Simulation summary

We ran DFT-r2SCAN on tetragonal MnP3Pt7Sr2 [I-4m2] and found that its modulus of rigidity is 57.9 GPa, its Young's modulus E is 154 GPa, its transverse contraction ratio is 0.33, its D_calc is 12.4 g/cm^3, its bulk modulus (K) is 154 GPa and its universal anisotropy factor A_U is 0.26.
We ran DFT-r2SCAN on hexagonal AgMg15 [P-6m2] and found that its modulus of rigidity is 24.2 GPa, its Young's modulus E is 61.0 GPa, its transverse contraction ratio is 0.26, its D_calc is 2.24 g/cm^3, its bulk modulus (K) is 42.2 GPa and its universal anisotropy factor A_U is 0.04.
When monoclinic PbPuRb2Te4 [P2/m] is calculated with r2SCAN+rVV10, the electric field gradient (EFG) V_zz at lead nuclei is 4.01 ×10²¹ V/m² and the electric field gradient asymmetry η at the lead nucleus is 0.29.
When orthorhombic Ge5Sr3 [Fdd2] is calculated with DFT-r2SCAN, the intraband plasma frequency is 1.07 eV, the v_F,rms is 2.57 ×10⁵ m/s, the electrical resistivity times electron MFP is 122 ×10⁻¹⁶ Ω m², the ħω_p,min is 0.75 eV, the max. plasma freq. is 1.21 eV and the ρλ product along the best axis is 98.5 ×10⁻¹⁶ Ω m².
When tetragonal Ga5Ge3Sr2 [P-4m2] is calculated with DFT-r2SCAN, the average interband ε₂ between 800 and 2500 nm is 30.
When KAgAl2Br8 [P-3] is calculated with r2SCAN+rVV10, the electron band mass is 0.36 m₀.
We ran DFT-HSE06 on triclinic C23H28NO3P [P1] and found that its theoretical energy gap is 4.38 eV.
When orthorhombic BaCu3Ga2 [Cmcm] is calculated with DFT-r2SCAN, the intraband plasma frequency is 3.35 eV, the v_F,rms is 4.23 ×10⁵ m/s, the electrical resistivity times electron MFP is 20.6 ×10⁻¹⁶ Ω m², the ħω_p,min is 2.82 eV, the max. plasma freq. is 4.06 eV and the ρλ product along the best axis is 15.7 ×10⁻¹⁶ Ω m².